DFT results

Q: What does rigid-ion Morse (force field) give for Sc4Ba3O9 in R-3?
A: The cell volume per atom is 14.6 Å3/atom.